Simulation summary

Compound  Space group  Case  Functional  Remark  Result
amorphous In-Zn-O with In:Zn = 1:1  -  O atom (neighbours Zn at 1.91 Å (which has 4 O), Zn at 2.00 Å (4 O), In at 2.11 Å (6 O); 2.09 Å from the defect) at an O vacancy holding one H (charge +1; as H on metal; the missing O was bonded to 1 In and 3 Zn; nearest metals Zn at 1.7 Å, In at 2.2 Å, Zn at 2.4 Å, Zn at 2.5 Å and In at 3.3 Å)  DFT-r2SCAN  not checked against measurements; a learned potential made the glass; without the cell's charged background, about 0.2 eV higher per unit of positive charge; with the core hole its sign may differ  O 1s XPS binding energy shift (initial-state approximation) referenced to the mean of all O sites in the defect-free film -0.31 eV; initial-state O 1s core-level binding energy shift relative to the same atom in the defect-free structure 0.33 eV
wurtzite-type ZnO with lithium substituted on 8.33% and indium on 8.33% of the cation sites  -  zero external stress, single Zn40Li4In4O48 SQS cell, lowest-lying free (unconstrained) switching path found, 48-f.u. cell  HSE06 on r2SCAN+rVV10 geometries  -  calculated Eg (at the transition state) 2.2 eV
β-trisilicon tetranitride  -  N_{i} defect, M_tot = 1 μ_B at q = +2, M_tot = 0 μ_B at q = +1  DFT-r2SCAN  one charge would lose its carrier to a band  configuration coordinate displacement ΔQ for the +2/+1 transition 3.34 amu^½ Å; maximum ionic displacement between the +2 and +1 charge states 0.40 Å
wurtzite Al0.75Sc0.25N with oxygen substituted on 6.25% of anion sites and a compensating cation-vacancy concentration of 2.08% of cation sites  -  zero external stress, random alloy modelled by one Al35Sc12N45O3 SQS  DFT-HSE06  the same calculation in r2SCAN+rVV10 missed its lab check  kt2 (electromechanical coupling) 14.2 %
amorphous SiO2 with an OH coverage of 4.1 nm⁻²  -  etch step (*O)3Si(OH) + H2O(g) + H2O(g) → (*O)2Si(OH)2 + *OH + H2O(g) (H2O breaking the Si-O back bond, with a second H2O as the proton's relay), Si site with initial Si–O bond lengths of 1.59, 1.61, 1.64 and 1.65 Å, cell area 1.45 nm²  ωB97M-V//r2SCAN+rVV10  r2SCAN+rVV10 missed its lab check on barriers; a higher saddle may lie on the way; one patch of a glass that a learned potential made; one site of one small amorphous model; the surface is metastable, as it has a lower form  intrinsic activation energy (relative to the adsorbed reactant) 1.40 eV; ΔETS (relative to the separated reactants) 0.13 eV; reverse activation barrier relative to the adsorbed products 1.78 eV
one Al atom replacing W in the W(110)/a-Al2O3/W(110) structure with 6.2 added O per nm²  -  outermost electrode layer at interface 1, site coordinated by 2 O + 6 W, 8.8×10¹³ cm⁻²  DFT-HSE06  one site in one model; unstable Bader basins  QTAIM atomic charge of Al 1.69 e
clean TiN(100)  -  reaction C5H4N* + H2 → pyridine + H* at a full inhibitor layer of pyridine (bound by pyridine → C5H4N* + ½ H2; 4.5 per nm²), surface cell area 1.78 nm², p = 10 Pa  transition-state theory on r2SCAN+rVV10  this method missed its lab check on layers' densities and losses  log10 of the site-normalised net rate (s⁻¹) at 150 °C, parallel reactions not considered -3.2; log10 of the site-normalised net rate (s⁻¹) at 250 °C, parallel reactions not considered -2.1; log10 of the site-normalised net rate (s⁻¹) at 350 °C, parallel reactions not considered -1.3; log10 of the site-normalised net rate (s⁻¹) at 450 °C, parallel reactions not considered -0.8
zincblende aluminum monophosphide  -  Mg_{Al} defect  DFT-HSE06  may be too deep; not checked against measurements  (−1/0) level relative to the valence band maximum 0.40 eV; (−1/0) level's depth below the conduction band minimum 1.88 eV
a-SiN:H ([H] = 20 at.%, cell composition Si44N62H26)  -  reaction Si-N + H2O → Si-OH + H-N of one molecule with one Si-N bond, one representative bond, d(Si–N) = 1.8 Å, forming ∠Si–N–Si = 113° and 140°, attacked Si bound to 4 N, leaving N to 3 Si  PBE0-D3(BJ) on r2SCAN+rVV10 geometries  barely checked against measurements; the glass is a bond-switching model; probably about 0.2 eV too low, to judge by coupled cluster on molecules; the attacked bond doesn't fully break; includes a lasting rearrangement of the glass  saddle-point energy (isolated molecule + pristine glass taken as zero) 1.91 eV
gas-phase dissociative ionization e⁻ + SiF3(SMe) → SiF3 + SMe⁺ + 2 e⁻  -  -  CCSD(T)//ωB97X-D3(BJ)  not checked against measurements  thermochemical onset at 0 K 13.24 eV
gas-phase reaction Zn(NEt2)2 + HF → ZnF(NEt2) + HNEt2  -  -  PBE0-D3(BJ)  not checked against measurements  reaction enthalpy at 298 K -48.3 kJ mol⁻¹; reaction entropy at a temperature of 298 K and a pressure of 1 bar 45 J/(mol K)
clean Mo(110)  -  bis(diethylamino)silane adsorbed on a full inhibitor layer of aniline (bound by aniline → C6H6N* + ½ H2; 2.6 per nm²), less one molecule per cell,, 1.54 nm² supercell  transition-state theory on rev-vdW-DF2//r2SCAN+rVV10  not checked against measurements; with estimated vibrations  Arrhenius activation energy Ea,des for desorption of the intact molecule, T = 250 °C 2.61 eV; common logarithm of k_des in s⁻¹ for the molecularly adsorbed species leaving intact at 150 °C -10.8; common logarithm of k_des in s⁻¹ for the molecularly adsorbed species leaving intact at 250 °C -4.9; common logarithm of k_des in s⁻¹ for the molecularly adsorbed species leaving intact at 350 °C -0.8
octafluorocyclobutane adsorbed on bare Ru(0001)  -  coverage 0.99 per nm², intact  r2SCAN+rVV10  this method missed its lab check  ΔE_ads (negative means binding) -0.44 eV
4H-carborundum  -  As_{Si}–O_{i} complex, energetically preferred configuration in each charge state  DFT-r2SCAN  not checked against measurements  (−1/+1) level relative to the valence band maximum 1.69 eV; pressure coefficient of the (+1/-1) charge transition level with respect to the valence band edge -1 meV/GPa; shift per unit pressure of the (+1/-1) trap depth measured from the conduction band edge, EC − ET 3 meV/GPa
gas-phase dissociative ionization e⁻ + GeH2Me2 → GeHMe2 + H⁺ + 2 e⁻  -  -  CCSD(T)//ωB97X-D3(BJ)  not checked against measurements  thermochemical onset at 0 K 17.25 eV
non-crystalline Al2O3 with 7.2 F atoms per square nanometre  -  reaction Al* + F* + Hacac(g) → Al(acac)* + HF(g) at a top Al atom (originally bonded to 2 O and 2 F), 1.11 nm² surface cell  HSE06-D3(BJ)//r2SCAN+rVV10  not checked against measurements; one patch of a glass that a learned potential made; the surface is metastable, as it has a lower form  ΔE_uptake of the ligand -0.76 eV
one carbon atom incorporated on the nickel sublattice of NiAl at 1.4 Å below the aluminum-terminated (100) face  -  off-site relaxation of C  BEEF-vdW on rescaled rev-vdW-DF2 geometries  the same calculation in rev-vdW-DF2 missed its lab check on pure metals; reference state: run without spin, though it may be magnetic  seg. energy (ref. like site at depth 4.3 Å, negative favors this site) -2.56 eV
the aqueous half-reaction [RuO2(H2O)4]²⁺ + 2 e⁻ ⇌ [Ru(OH)4(H2O)2]  -  -  r2SCAN-D4/SMD//B3LYP-D4 with 12 explicit outer waters  the method's mean absolute error on like measurements is 0.30 V  standard reduction potential vs. SHE 1.10 V
orthorhombic HfO2 (hafnium(IV) oxide)  #29  interstitial Co (Co_{i}) diffusion, path: the lowest for long-range travel along one line, charge +3  DFT-HSE06  a change of spin could lower the barrier; not checked against measurements  migration energy 2.86 eV; migration volume ΔVm = ∂Em/∂P -0.6 Å3
otherwise H-covered Ge(001)-2×1  -  reaction Si2H5* → SiH* + SiH4(g) (elimination from an adsorbed fragment; the group's SiH3 leaves with one of its own H atoms) at the two atoms of one dimer (Ge-Si2H5 and Ge-H), 2.56 nm² cell  HSE06-D3(BJ)//r2SCAN+rVV10  not checked against measurements  reaction energy to the separated products 2.01 eV; energy change of reaction up to the adsorbed products 1.66 eV; desorption energy of the gas-phase product 0.35 eV
non-crystalline In2O3  -  O atom (neighbours In at 2.04 Å (which has 6 O), In at 2.05 Å (5 O), In at 2.09 Å (5 O); 2.89 Å from the defect) at an O vacancy holding one H (charge +1; as H on metal; the missing O was bonded to 4 In; nearest metals In at 1.8 Å, In at 2.6 Å, In at 2.6 Å, In at 3.6 Å and In at 3.6 Å)  DFT-r2SCAN  not checked against measurements; a learned potential made the glass; includes a lasting rearrangement of the glass; without the cell's charged background, about 0.2 eV higher per unit of positive charge; with the core hole its sign may differ  O 1s XPS binding energy shift (initial-state approximation) referenced to the mean of all O sites in the defect-free film -0.47 eV; initial-state O 1s core-level binding energy shift relative to the same atom in the defect-free structure -0.99 eV
gaseous CrO(OH)  -  name: hydroxooxochromium  ωB97M-V//ωB97X-D3(BJ)  spin-contaminated  Cr 3d character of the orbital vacated on vertical ionization 39 %; Cr 4s character of the orbital vacated on vertical ionization 28 %; O 2p character of the orbital vacated on vertical ionization 27 %; ionized-orbital character not attributable to occupied free-atom shells (vertical ionization) 6 %; rms radius of the orbital vacated by ionization without geometry relaxation 1.4 Å
wz-Al0.67Sc0.33N containing compensating V_cation (2.08% of cation sites) and V_N (2.08% of N sites)  -  zero external stress, random alloy modelled by one Al31Sc16N47 SQS  DFT (LDA)  -  vL along c at constant D 8.13 km s⁻¹
gas-phase ion-pair formation e⁻ + Si(vinyl)Cl → SiCl⁺ + C2H3⁻ + e⁻  -  -  CCSD(T)//ωB97X-D3(BJ)  not checked against measurements  thermochemical onset at 0 K 10.22 eV